Relaxed structures from a DFT study of the gas-phase protolysis W((CH3)3CN)2(N(CH3)2)2 + N2H4 → W((CH3)3CN)2(N(CH3)2)(NH2NH) + HN(CH3)2

They can include metastable forms and fragments. Learned potentials proposed many of the starting structures.

A free molecule (10 C, 27 H, 5 N and 1 W atoms, singlet), relaxed in ωB97X-D3(BJ):
43
pbc="F F F"
W -1.057 0.164 -0.09
C 0.705 2.272 -3.14
H 0.152 3.142 -2.753
H 0.039 1.714 -3.816
H 1.568 2.637 -3.721
C 1.165 1.374 -1.983
C 2.074 2.163 -1.03
H 2.966 2.539 -1.556
H 1.529 3.02 -0.605
H 2.403 1.521 -0.199
C 1.904 0.143 -2.528
H 1.244 -0.433 -3.195
H 2.802 0.441 -3.093
H 2.211 -0.514 -1.699
N -0.003 0.922 -1.269
C 1.165 0.762 2.963
H 0.291 1.229 3.442
H 1.527 1.443 2.177
H 1.958 0.644 3.72
C 0.78 -0.593 2.354
C 1.993 -1.23 1.661
H 2.372 -0.564 0.872
H 2.806 -1.421 2.381
H 1.707 -2.185 1.194
C 0.244 -1.532 3.445
H -0.638 -1.088 3.933
H -0.055 -2.497 3.008
H 1.01 -1.721 4.214
N -0.265 -0.381 1.382
C -2.343 -1.387 -2.275
H -1.733 -2.081 -2.885
H -3.403 -1.686 -2.378
H -2.234 -0.378 -2.697
N -1.93 -1.408 -0.881
C -2.056 -2.722 -0.279
H -1.44 -3.469 -0.817
H -1.73 -2.694 0.769
H -3.105 -3.072 -0.309
N -2.395 1.518 0.404
H -2.462 2.464 0.066
N -3.239 1.327 1.534
H -3.862 0.547 1.349
H -2.664 1.07 2.331

The products' complex (12 C, 34 H, 6 N and 1 W atoms, singlet), relaxed in ωB97X-D3(BJ):
53
pbc="F F F"
W -0.415 -0.609 -0.346
C 0.018 2.51 -2.534
H 0.213 3.564 -2.79
H -0.584 2.062 -3.34
H 0.977 1.971 -2.485
C -0.717 2.397 -1.189
C 0.124 3.059 -0.088
H -0.375 2.97 0.888
H 1.103 2.563 -0.017
H 0.284 4.129 -0.3
C -2.092 3.075 -1.288
H -2.629 3.01 -0.329
H -1.99 4.14 -1.552
H -2.705 2.579 -2.057
N -0.893 0.995 -0.901
C 1.892 0.587 2.627
H 1.534 1.534 2.198
H 1.123 0.206 3.317
H 2.804 0.788 3.213
C 2.175 -0.43 1.51
C 3.277 0.117 0.587
H 4.217 0.273 1.141
H 3.468 -0.585 -0.238
H 2.962 1.075 0.147
C 2.621 -1.768 2.121
H 2.823 -2.503 1.327
H 3.536 -1.646 2.724
H 1.83 -2.178 2.768
N 0.985 -0.626 0.726
C -0.15 -1.203 -3.276
H -0.872 -0.375 -3.279
H 0.605 -1.014 -4.065
H -0.697 -2.126 -3.566
N 0.476 -1.318 -1.978
C 1.511 -2.328 -1.959
H 1.107 -3.349 -2.124
H 2.259 -2.143 -2.757
H 2.025 -2.326 -0.99
C -1.463 -1.612 2.432
H -1.337 -2.572 1.915
H -0.511 -1.347 2.908
H -2.246 -1.706 3.204
N -1.815 -0.581 1.444
C -2.007 0.729 2.076
H -2.383 1.438 1.33
H -1.042 1.097 2.45
H -2.717 0.664 2.92
N -3.134 -2.228 -0.287
H -3.754 -1.976 -1.053
H -3.371 -3.172 0.002
N -1.773 -2.155 -0.699
H -1.592 -2.759 -1.489
H -2.686 -0.9 1

The reactants' complex (12 C, 34 H, 6 N and 1 W atoms, singlet), relaxed in ωB97X-D3(BJ):
53
pbc="F F F"
W -0.577 -0.651 0.085
C -1.717 2.811 -1.877
H -1.768 3.908 -1.969
H -2.745 2.414 -1.854
H -1.209 2.417 -2.771
C -0.961 2.405 -0.604
C 0.486 2.913 -0.663
H 1.029 2.615 0.246
H 1.004 2.494 -1.539
H 0.51 4.012 -0.739
C -1.668 2.974 0.636
H -1.138 2.665 1.55
H -1.697 4.076 0.6
H -2.702 2.601 0.695
N -0.97 0.963 -0.496
C 3.184 0.096 0.805
H 3.455 -0.633 0.025
H 2.809 1.007 0.315
H 4.094 0.351 1.371
C 2.111 -0.486 1.735
C 2.625 -1.776 2.391
H 3.528 -1.579 2.991
H 1.855 -2.204 3.052
H 2.874 -2.524 1.622
C 1.726 0.539 2.811
H 0.933 0.133 3.458
H 2.593 0.799 3.439
H 1.345 1.459 2.341
N 0.933 -0.809 0.965
C -1.424 -1.762 -2.573
H -1.985 -0.817 -2.517
H -0.887 -1.787 -3.541
H -2.153 -2.594 -2.574
N -0.497 -1.871 -1.46
C 0.344 -3.053 -1.546
H -0.258 -3.981 -1.515
H 0.92 -3.058 -2.491
H 1.055 -3.076 -0.709
C -1.822 -2.052 2.449
H -0.797 -2.445 2.459
H -2.005 -1.535 3.411
H -2.52 -2.909 2.39
N -2.012 -1.146 1.329
C -3.352 -0.587 1.291
H -3.462 0.093 0.436
H -3.571 -0.019 2.216
H -4.113 -1.385 1.199
N 1.048 0.556 -3.325
H 0.2 0.554 -2.766
H 0.873 0.003 -4.155
N 2.113 -0.073 -2.609
H 2.621 0.654 -2.121
H 1.74 -0.7 -1.902
